{"compound": "HZO", "space_group": "Pc", "system": "W–Sr defect pair (W(Hf)–Sr(Hf)), polar orthorhombic phase, Hf and Zr in alternate (001) planes, charge +1, spin 1/2, about C1 symmetry, nucleus: Zr with 7 O at 2.02 to 2.33 Å, 2.1 Å from the atom with the most spin", "method": "HSE06", "remark": "this charge is never the stable one; the isotropic part is numerically unsure by about 3 MHz; the isotropic part lacks core polarization", "⁹¹Zr hyperfine interaction tensor eigenvalue closest to zero [MHz]": 13.6, "⁹¹Zr hyperfine interaction tensor eigenvalue of second-largest magnitude [MHz]": 14.9, "⁹¹Zr hyperfine interaction tensor eigenvalue of greatest magnitude [MHz]": 16.9}
{"compound": "monoclinic ZrO2", "space_group": "P21/c", "system": "Ge on Zr's site next to N on O's site, charge 0, spin 1/2, on the O site with 3 Zr at a mean 2.09 Å, about C1 symmetry, nucleus: Zr with 6 O at 2.03 to 2.27 Å and 1 N at 2.28 Å, 2.28 Å from the atom with the most spin", "method": "HSE06", "remark": "this charge is never the stable one; the isotropic part is numerically unsure by about 3 MHz; the isotropic part lacks core polarization", "⁹¹Zr hyperfine interaction tensor eigenvalue closest to zero [MHz]": 12.6, "⁹¹Zr hyperfine interaction tensor eigenvalue of second-largest magnitude [MHz]": 14.1, "⁹¹Zr hyperfine interaction tensor eigenvalue of greatest magnitude [MHz]": 15.9}